Q: What does ωB97X-D3(BJ) give for gaseous GeH2(NCMe)⁺ (doublet, cation of: (acetonitrile)dihydridogermanium)?
A: The Hirshfeld charge on the Ge atom is 0.52 e, the Hirshfeld charge on each lone H on the central Ge is 0.01 e, the Hirshfeld charge on the acetonitrile ligand is 0.46 e, the Hirshfeld spin population on the Ge atom is 0.78, the Hirshfeld spin population on each lone H on the central Ge is 0.07 and the Hirshfeld spin population on the acetonitrile ligand is 0.07.

Q: What does ωB97X-D3(BJ) give for gaseous GeF3(OH)⁻ (doublet, anion of: trifluoro(hydroxy)germane)?
A: The Hirshfeld charge on the Ge atom is 0.31 e, the least positive Hirshfeld charge on one F atom is -0.37 e, the most positive Hirshfeld charge on one F atom is -0.32 e, the Hirshfeld charge on the hydroxo ligand is -0.27 e, the Hirshfeld spin population on the Ge atom is 0.63 and the lowest Hirshfeld spin population on one F atom is 0.04.

Task: estimate the ωB97X-D3(BJ) result for gaseous GeF4(py)⁻ (doublet, anion of: tetrafluoro(pyridine)germanium).
Answer: Hirshfeld charge on the Ge atom 0.58 e, least positive Hirshfeld charge on one F atom -0.30 e, most positive Hirshfeld charge on one F atom -0.29 e, Hirshfeld charge on the pyridine ligand -0.39 e, Hirshfeld spin population on the Ge atom 0.03 and Hirshfeld spin population on each F atom 0.00

Task: estimate the ωB97X-D3(BJ) result for gaseous GeMeCl3 (name: trichloro(methyl)germane).
Answer: Hirshfeld charge on the Ge atom 0.43 e, Hirshfeld charge on the methyl ligand 0.00 e and Hirshfeld charge on each Cl atom -0.14 e